Calculated properties

Compound & System & Method & Remark & Result \\
\hline
F/Si(100) at a coverage of 13.5 atoms/nm² (starting from the clean p(2×2) buckled-dimer surface) & one impact of a neutral 25 eV He atom, impinging along the normal, aimed 0.1 Å from the highest Si, with the line 1.30 Å from an F atom 0.8 Å over the top and 1.50 Å from an F atom 0.6 Å over the top, surface at 0 K & PBEsol molecular dynamics & not checked against measurements; the pseudopotentials make the closest collision's repulsion too low; one trajectory, not a mean & number of target bonds broken and not re-formed 0.00 \\
monolayer of WSe2 & one impact of a neutral 25 eV Kr atom, incident along the normal, on a line that passes 0.51 Å from Se at the top and 1.48 Å from W 1.7 Å below the top, slab at 0 K & r²SCAN molecular dynamics & not checked against measurements; a longer run might end differently; one trajectory, not a mean & number of target bonds broken and not re-formed 0.00 \\
α-quartz SiO2(0001) with 9.7 geminal silanols per nm², after adding 5.6 HCl per nm² & one impact of a neutral 25 eV Ar atom, incident along the normal, on a line that passes 1.41 Å from Cl 2.6 Å above the top and 1.92 Å from H 2.7 Å above the top, slab at 0 K & r²SCAN molecular dynamics & not checked against measurements; a longer run might end differently; one trajectory, not a mean & count of broken slab bonds among the remaining atoms after relaxation 1; number of bonds created between the surviving slab atoms after relaxation 1 \\
slab of Si0.5Ge0.5(100)-(2×1) with one Cl at each end of every surface dimer & one impact of a neutral 25 eV H atom, incidence normal to the surface, impact site 0.1 Å from the uppermost Si atom, passing 0.64 Å from Cl sitting 1.9 Å above the top and 0.10 Å from Si sitting at the top, target at 0 K & r²SCAN molecular dynamics & not checked against measurements; one trajectory, not a mean & number of target bonds broken and not re-formed 0.00 \\
free monolayer of h-BN & one impact of a neutral 15 eV Ar atom, incident along the normal, aimed at a point 0.1 Å from the highest B atom, on a line that passes 0.10 Å from B at the top and 1.38 Å from N at the top, slab at 0 K & PBEsol molecular dynamics & not checked against measurements; one trajectory, not a mean & number of target bonds broken and not re-formed 0.00 \\